formula; symmetry; case; functional; remark; result
MgZr3Ni8; Cm, #8; -; DFT-LDA; -; D(E) averaged from about 0.4 eV below to about 0.4 eV above EF 0.809 states/eV per atom
Rh3Co7; P-6m2; Zn substituting for Co (site 3 of 4), 14.3% Zn; r²SCAN; -; "D(E) averaged from about 0.4 eV below to about 0.4 eV above EF 0.793 states/eV per atom; spin polarisation of the electronic states near the Fermi level -50.03 %; total magnetization of the cell 12.5 Bohr magnetons; highest spin magnetic moment among all atomic sites 1.965 Bohr magnetons"
Ru9Ir; P-6m2; Au substituting for Ru (site 3 of 5), 2.78% Au; SCAN+rVV10; doubtful: the average over energy may be far from the value at the Fermi level itself, and can even change the other way; D(E) averaged from about 0.4 eV below to about 0.4 eV above EF 0.797 states/eV per atom
Sr2NiGe2; C2/m, #12; -; r2SCAN+rVV10; -; D(E) averaged from about 0.4 eV below to about 0.4 eV above EF 0.576 states/eV per atom
BaZrF6; Cmme; (110) surface, 9.5 Å film; BEEF-vdW; -; E_vac − E_VBM 8.64 eV
TaPt2; I4/mmm; (110) surface, 11.9 Å film; rMS-RPBEl; doubtful: it includes the strain energy of another functional's geometry; surface energy γ 1.85 J m⁻²
Ca5Ag; C2/m, #12; neutral Ca monovacancy (12-fold site), 36-atom simulation cell, Ca-rich chemical potentials; PET-MAD-S 1.6 (machine-learned potential); -; defect formation energy 1.02 eV
TaIrSi; F-43m, #216; Ru substituting for Ir, 1 of 16 replaced; r2SCAN+SOC; -; substitution energy E_sub 1.60 eV
Mg2Pd2Ga3; C2/m; -; WC; -; calculated energy band gap 0.00 eV
TiRu5Si4 (101) surface; P4/mmm, #123; 5.8 Å thick film; HISS; -; calculated energy band gap 0.00 eV
Cr2C; R-3m; (11-20) surface, 5.5 Å film; HSE03; -; E_vac − EF 4.12 eV
CaOCl; -; neutral O monovacancy in a sheet, 24-atom supercell, elemental reference states; r2SCAN+D3(BJ)-ATM; doubtful: it includes the strain energy of another functional's geometry; defect formation energy 0.89 eV
SnGeSi2O8; P-4; -; WC; -; "calculated maximum bandgap in the neighbourhood of the Fermi energy 3.957 eV; calculated energy separation between the highest filled and lowest empty states 3.957 eV"
AgCuF6; P312, #149; neutral interstitial O, 24-atom supercell, elemental reference states; HSE; doubtful: it includes the strain energy of another functional's geometry; defect formation energy 2.60 eV
TlSe-type thallium indium ditelluride; -; -; HSE; -; calculated minimum direct band gap 0.865 eV
CuGeAsS (11-20) surface; R3m, #160; 7.6 Å thick film; HSE12s; -; CBM depth below vacuum 4.61 eV
ZrCuGe; Pnma, #62; Ti substituting for Zr, 1 of 8 replaced; r2SCAN+SOC; -; D(E) averaged from about 0.4 eV below to about 0.4 eV above EF 0.427 states/eV per atom
Ta2NbRu (110) surface; Fm-3m, #225; 11.3 Å thick film; GGA-PBEsol; -; D(E) averaged from about 0.2 eV below to about 0.2 eV above EF 0.882 states/eV per atom
rocksalt indium monotelluride; -; Be substituting for In, 1 of 16 replaced; r2SCAN+SOC; doubtful: it includes the strain energy of another functional's geometry; substitution energy E_sub 0.93 eV
Cd2HgZn2S5; Cm, #8; neutral Hg-on-Zn antisite (site 2 of 2), calculated in a cell of 30 atoms; GGA-PBEsol; -; "calculated maximum bandgap in the neighbourhood of the Fermi energy 0.775 eV; calculated energy separation between the highest filled and lowest empty states 0.775 eV"
In3GaAl4N8; Cm, #8; neutral N monovacancy (site 8 of 8), calculated in a cell of 32 atoms; RS-DDH; -; "calculated maximum bandgap in the neighbourhood of the Fermi energy 2.286 eV; calculated energy separation between the highest filled and lowest empty states 0.000 eV; total magnetization of the cell 1 Bohr magnetons; highest spin magnetic moment among all atomic sites 0.033 Bohr magnetons"
Hf4TiSSe9; -; neutral Ti-on-Hf antisite (site 2 of 4) in a sheet, calculated in a cell of 30 atoms; HISS; -; "calculated maximum bandgap in the neighbourhood of the Fermi energy 1.434 eV; calculated energy separation between the highest filled and lowest empty states 1.434 eV"
Pb2CdS3; Imm2, #44; Se substituting for S (4-fold site), 1 of 15 replaced; GGA-PBEsol; -; "calculated energy separation between the highest filled and lowest empty states 0.166 eV; calculated maximum bandgap in the neighbourhood of the Fermi energy 0.402 eV"
ScFe3; R-3m, #166; -; rev-vdW-DF2; -; "D(E) averaged from about 0.4 eV below to about 0.4 eV above EF 1.000 states/eV per atom; spin polarisation of the electronic states near the Fermi level -4.62 %; highest spin magnetic moment among all atomic sites 1.773 Bohr magnetons"
eta-AuSn4 (001) surface; Ccce, #68; 6.5 Å thick film; GGA-PBEsol; -; surface energy γ 0.58 J m⁻²
HfTa5Mo6; Immm, #71; neutral Ta monovacancy (site 3 of 3), 24-atom supercell, elemental reference states; GGA-PBEsol; -; defect formation energy 4.86 eV
RbNaPb2As2; P3m1, #156; Bi substituting for Pb (site 2 of 2), 1 of 8 replaced; r²SCAN; doubtful; substitution energy E_sub 0.65 eV
HgZn3STe3; P3m1; -; r2SCAN+D3(BJ)+SOC; doubtful: it includes the strain energy of another functional's geometry; ΔEf -0.47 eV atom⁻¹
CaLa2Ir (11-20) surface; R-3m, #166; 6.2 Å thick film; HSE; -; E_vac − EF 2.80 eV
HfPtNi4; F-43m, #216; Au substituting for Pt, 1 of 4 replaced; PBEsol+DMFT; -; "maximum dynamically screened moment of a d shell in the paramagnetic state 0.143 Bohr magnetons; largest unscreened (instantaneous) d-shell local moment 1.024 Bohr magnetons"
LiTl2GaF6 (11-20) surface; P-3m1, #164; 8.8 Å thick film; HSE; -; CBM depth below vacuum 2.07 eV
Zr2Co2Al; Immm; (010) surface, 13.0 Å film; r²SCAN; -; E_vac − EF 4.17 eV